Computed values

With r2SCAN, we obtain for the (110) surface plane of monoclinic MgGa2V3O8 (#12) (terminated by V over Ga and, on the other side, terminated by Ga over 4 O) a mean surface energy of 1.77 J/m² and a mean tensile surface stress averaged over directions of 0.3 N/m. With r2SCAN, we obtain for the (100) surface plane of L12 VCo3 (terminated by VCo over 2 Co and, on the other side, terminated by 2 Co over VCo) a mean surface energy of 2.74 J/m² and a mean tensile surface stress averaged over directions of 1.4 N/m. With r2SCAN, we obtain for the (100) surface plane of orthorhombic SrCaTi2O6 (#26) (terminated by SrO over O and, on the other side, terminated by O over Ti) a mean surface energy of 1.23 J/m², a filled surface states above valence top of 0.86 eV, an empty surface states below conduction bottom of 0.24 eV and a mean tensile surface stress averaged over directions of 2.1 N/m. Calculations on the (0001) surface of ErSi2 (P6/mmm) (ending in Er over 2 Si and, on the other side, ending in 2 Si over Er) with r2SCAN yield a mean surface energy of 1.39 J/m² and a mean tensile surface stress averaged over directions of 1.9 N/m.